Crystal, Case, Theory, Remark, Surface stress along the cell's 5.04 Å edge (positive if tensile) [N/m], Surface stress perpendicular to the cell's 5.04 Å edge (positive if tensile) [N/m]
free-standing (100) slab of antipolar orthorhombic (Pbca) HfO₂ with 6 cation layers, "indexed on a 10.0 × 5.2 × 5.0 Å cell, with 2 NH3 taken up on each face per 26 Å² cell", r²SCAN+rVV10, not checked against measurements, -1.85, -0.83